Calculated properties

| crystal | space group | theory | colour CIELAB (L*) | colour CIELAB (a*) | colour CIELAB (b*) | colour CIELAB (C*) |
|---|---|---|---|---|---|---|
| Ag6AuZn | Amm2 | DFT (r2SCAN) | 96 | -2 | 5 | 5 |
| Au2TaV2 | I4/mmm | DFT (r2SCAN) | 80 | -1 | -1 | 1 |
| GdNpRu2 | P4/mmm | DFT (r2SCAN) | 79 | 4 | 1 | 4 |
| TaGa3 | Imm2 | DFT (r2SCAN) | 78 | 1 | -3 | 3 |
| BaNi9P5 | P63/mmc | DFT (r2SCAN) | 77 | 0.00 | 6 | 6 |
| GeInMg | P-62m | DFT (r2SCAN) | 88 | -1 | -1 | 1 |
| CuNi4 | Immm | DFT (r2SCAN) | 86 | 0.00 | 1 | 1 |
| Y2NiSn3 | Cm | DFT (r2SCAN) | 78 | 0.00 | 2 | 2 |
| AgAu3Y | P21/m | DFT (r2SCAN) | 80 | -1 | 8 | 8 |
| Mo5Nb6Pt | Immm | DFT (r2SCAN) | 83 | 2 | 6 | 6 |
| Al4CoFe3 | P4/mmm | DFT (r2SCAN) | 77 | 1 | 5 | 5 |
| CuGa4Sc5 | P4/mmm | DFT (r2SCAN) | 78 | 0.00 | 1 | 1 |
| AgBaBi2In | I-4m2 | r2SCAN+rVV10 | 77 | -2 | -2 | 3 |
| Ca2CuAu3 | Fmmm | DFT (r2SCAN) | 78 | -2 | 7 | 7 |
| Cu2Ga9Sr3 | Immm | DFT (r2SCAN) | 82 | 0.00 | -1 | 1 |
| CuHf5Pb3 | P63/mcm | DFT (r2SCAN) | 75 | -2 | 1 | 2 |